Simulation summary

- monoclinic gallium sesquioxide, antimony replacing gallium (Sb_Ga), charge +1, spin 1/2, on the Ga site with 6 O at a mean 2.00 Å, about Cs symmetry, nucleus: Ga with 4 O at 1.82 to 1.85 Å, 3.42 Å from the atom with the most spin, mean of 2 alike: HSE06 (remark: this charge is never the stable one) ⁶⁹Ga quadrupole coupling constant -23.9 MHz, EFG asymmetry parameter η 0.73, net unpaired spin inside the atomic Voronoi polyhedron 0.008 electrons, s-projected spin magnetization within the atom's PAW sphere 0.003 electrons, p-projected spin magnetization within the atom's PAW sphere 0.002 electrons, d-orbital spin population in the atom's PAW sphere 0.002 electrons
- wurtzite gallium mononitride (P63mc), chromium replacing gallium (Cr_Ga), charge -1, spin 2, about C3v symmetry, nucleus: Ga with 4 N at 1.89 to 1.96 Å, 3.2 Å from the atom with the most spin, mean of 6 alike: PBEsol on HSE06 geometries ⁶⁹Ga quadrupole coupling constant -12.6 MHz, net unpaired spin inside the atomic Voronoi polyhedron 0.022 electrons